DFT results

Within LAK + Boltzmann transport with a constant relaxation time, CaPtSn (space group Pnma, #62) (r2SCAN structure, axes b < a < c) (remark: the same calculation in r2SCAN missed its lab check on Hall coefficients for a constant mean free path; the mean Hall coefficient's sign depends on the scattering that is assumed) is found to have an ordinary low-field Hall coefficient R_H for B ∥ a at 295 K (negative for electrons) of 4.32 ×10⁻¹⁰ m³/C, a low-field ordinary Hall constant at 295 K for a field applied along the b direction (positive if hole-like) of -2.86 ×10⁻¹⁰ m³/C, an ordinary weak-field Hall coefficient at 295 K with the field along the c axis (negative for electron-like carriers) of -0.289 ×10⁻¹⁰ m³/C and a direction-averaged ordinary low-field Hall coefficient R_H at 295 K (negative for electrons) of 0.389 ×10⁻¹⁰ m³/C.